DFT results

[DFT (PBE)] YNbO₄ (yttrium niobium oxide) in P2₁, neutral missing Nb atom, 24-atom cell: total magnetic moment per cell = 1 Bohr magnetons, largest local magnetic moment (spin contribution) = 0.534 Bohr magnetons